## β-Si$_{3}$N$_{4}$, -1% biaxial strain in the (10-10) plane
GFN1-xTB (tight binding) results
hole mass (harmonic mean over directions): 1.691 m_e
energy relative to the unstrained cell: 2.483 meV/atom
mean in-plane stress, positive in tension: -3.546 GPa

## rhombohedral WHfLi$_{2}$O$_{6}$ (space group R3), on the lattice of Li2TiWO6
GGA-PBE results
remark: doubtful
hole mass (harmonic mean over directions): 2.177 m_e

## h-BN (space group P6$_{3}$/mmc), +2.4% uniaxial strain along [11-20]
non-SCC DFTB+LJ (tight binding) results
remark: doubtful
hole mass (harmonic mean over directions): 0.989 m_e

## monoclinic GeSi$_{2}$ (space group C2/c)
GFN1-xTB (tight binding) results
remark: doubtful: the gap is so narrow that the bands may be inverted
hole mass (harmonic mean over directions): 0.279 m_e

## orthorhombic TaScO$_{4}$ (space group Pnc2)
GGA-PBEsol results
hole mass (harmonic mean over directions): 2.510 m_e
shear modulus (Hill average): 74.52 GPa
Young's modulus (Hill average): 196.6 GPa
Poisson's ratio (Hill average): 0.319
longitudinal speed of sound in a polycrystal: 6.353 km/s

## AlNbO4 (space group P21/c)
GGA-PBE results
hole mass (harmonic mean over directions): 1.594 m_e

## hexagonal CaLiP (space group P$\bar{6}$2m)
AM05 results
hole mass (harmonic mean over directions): 0.316 m_e
shear modulus (Hill average): 42.74 GPa
Young's modulus (Hill average): 100.5 GPa
elastic constant C11: 95.02 GPa
elastic constant C12: 22.44 GPa

## cubic perovskite PbSnO3 (space group Pm-3m), +2% uniaxial strain along [001], other dimensions held
vdW-DF-C09 results
remark: doubtful
hole mass (harmonic mean over directions): 1.553 m_e